Calculated properties

* C12H12BN8Tl (P-1): r²SCAN+rVV10 mean electron effective mass 4.90 m_e
* thallium copper manganese chloride TlCu2MnCl8 (P-1): r²SCAN+U+rVV10 mean electron effective mass 3.40 m_e
* rubidium copper silicide Rb3CuSi4 (Pmmn): r²SCAN mean electron effective mass 0.54 m_e
* rubidium silver magnesium fluoride RbAgMg2F6 (P4/mmm): r²SCAN mean electron effective mass 0.68 m_e
* Ca6EuO(PO4)4 (R-3m): r²SCAN mean electron effective mass 0.63 m_e
* BeSiAsP (Cc): r²SCAN mean electron effective mass 0.38 m_e
* NiV2Te2O10 (P-1): r²SCAN+U mean electron effective mass 4.90 m_e
* TbLuCu2O2Se2 (P4mm): r²SCAN mean electron effective mass 0.26 m_e
* thallium bismuth selenide (R-3m): r²SCAN+rVV10 mean electron effective mass 0.15 m_e
* stannite-type Cu2FeGeSe4: r²SCAN mean electron effective mass 1.40 m_e
* strontium calcium vanadium oxide SrCa2V2O8 (R-3): r²SCAN mean electron effective mass 6.00 m_e
* AlPSe (P21/m): r²SCAN+rVV10 mean electron effective mass 0.32 m_e